Within RPBE, copper diffusion along the Σ5 (310)[001] symmetric tilt grain boundary in fcc iridium (remark: the same calculation in r2SCAN missed its lab check) is found to have a ΔE_seg (reference: most stable solute site in bulk Ir, negative = segregation favored) of -0.28 eV.